Computed values

formula; symmetry; case; experimental value; functional; remark; result
Au4Ag3Sn2; C2/m; (100) surface, 4.4 Å film; -; LDA; doubtful: it includes the strain energy of another functional's geometry; γ_surf 1.25 J/m2
GeSi₁₃; Cm; As_{Si} (site 7 of 7), 1 out of 65; -; PBEsol; -; substitution energy 0.38 eV
BaPtZn₃ (100) surface; I4mm; 8.8 Å slab; -; HSE06; -; theoretical bandgap energy 0.00 eV
wolframite-type scandium orthotantalate; P2/c; Br_{O} (next to 2 Sc and 1 Ta), 1 out of 16; -; vdW-DF2; doubtful: it includes the strain energy of another functional's geometry; substitution energy 6.50 eV
FeNi₅Pd₂ (100) surface; I4/mmm; 5.5 Å slab; -; r²SCAN; -; work function Φ 4.80 eV
Zr3In; P63/mmc; -; -; LDA; doubtful: it includes the strain energy of another functional's geometry; formation energy -0.26 eV/atom
HfN₆Ta₃Zr₂; P3m1; Ru_{Ta} (site 1 of 3), 1 out of 12; -; HSE06; -; DOS within ~0.4 eV of EF 0.232 states/eV per atom
Nb4MoCN4; P3m1; neutral Nb-on-Mo antisite, 40-atom cell; -; LAK; -; DOS within ~0.4 eV of EF 0.180 states/eV per atom
CuGaAl; P4/nmm; neutral Cu-on-Al antisite, 24-atom cell; -; LDA; -; DOS within ~0.4 eV of EF 0.309 states/eV per atom
Ag2BiSbO2S2; Imma; -; -; HSE06+D3; doubtful: the cell and its end members may not have kept one structure; E_mix (ref. AgBiOS and AgSbOS, both P4/nmm) -15.10 meV per atom
germanium(II) sulfide (11-20) surface; R3m; 11.3 Å slab; -; LDA; doubtful: it includes the strain energy of another functional's geometry; γ_surf 0.57 J/m2
CFeLa₂Zn; P4/mmm; -; -; vdW-DF2; -; DOS within ~0.4 eV of EF 0.721 states/eV per atom
FeMnSi₂; Fm-3m; Cu_{Mn}, 1 out of 8; -; PBEsol; -; substitution energy 1.10 eV
Bi₂InSe₄; Pbam; -; -; PBEsol; -; formation energy -0.33 eV/atom
Na4BrI3; Pm-3m; neutral Na-on-Br antisite, 32-atom cell, from the pure elements; -; vdW-DF; -; energy of formation 4.77 eV
CaRhSi (100) surface; P4/nmm; 6.1 Å slab; -; HISS; -; theoretical bandgap energy 0.00 eV
BaSe₂Zn; P4₂/m; -; -; PBEsol; -; Debye temperature ΘD from the average sound velocity 175.5 K
HgK₂Se₄Sn; I-42m; -; HgK2Se4Sn (tetragonal): band gap 2.01 eV; vdW-DF-cx; -; theoretical bandgap energy 1.53 eV
In₂MnO₈Te; Cmmm; Tl_{In}, 12.5% Tl-doped; -; r²SCAN; -; "total spin magnetic moment of the cell 12 μ_B; largest single-site spin moment (m_max) 2.654 μ_B"
BiS₂Sc (010) surface; C2/c; 5.5 Å slab; -; r2SCAN+SOC; -; theoretical bandgap energy 0.64 eV
ZrV3C4; R-3m; -; -; HSE06; -; DOS within ~0.4 eV of EF 0.351 states/eV per atom
RbGeO6I; P312; neutral Ar interstitial, 27-atom cell, from the pure elements; -; HSE06; -; energy of formation 1.24 eV
AgLa₄Mg₃; P4/mmm; neutral V_{Ag}, calculated in a cell of 32 atoms; -; HSE06; -; DOS within ~0.4 eV of EF 0.874 states/eV per atom
Hg₄O₈STe; P2; -; -; PBEsol; -; conduction-band effective mass 0.31 mₑ
Ca2N2I; C2/c; -; -; LDA; doubtful: it includes the strain energy of another functional's geometry; formation energy -1.54 eV/atom
Hf2MnRh; P4/mmm; -; -; PBEsol; -; "DOS within ~0.2 eV of EF 0.277 states/eV per atom; Voigt–Reuss–Hill shear modulus 80.71 GPa; aggregate Young's modulus Y (VRH) 212.4 GPa; elastic tensor component C11 334.1 GPa; elastic tensor component C12 113.4 GPa; elastic tensor component C13 124.3 GPa"
Bi₂CdSn (110) surface; I-42d; 9.5 Å slab; -; r²SCAN; -; ionization energy 4.37 eV
BCo₅Si₂; I4/mcm; -; -; r²SCAN; -; formation energy -0.31 eV/atom
HfSnS4; Pmc21; sheet, 2 layers; -; HSE06+D3; -; theoretical bandgap energy 1.23 eV
As₃Fe₂Ti₄; -; (010) thin film, approximately 11 Å in thickness, {10-10}-oriented in the parent hexagonal frame, hafnium in place of the outermost titanium; -; HSE06; -; net magnetic moment μ 0.47 Bohr magnetons per atom
dilanthanum triselenide (100) surface; P2₁/m; 8.2 Å slab; -; PET-MAD-S 1.6 (machine-learned potential); -; γ_surf 0.48 J/m2
nickel monoselenide (100) surface; P4₂/mnm; 9.6 Å slab; -; PET-OMat-S (machine-learned potential); -; γ_surf 0.33 J/m2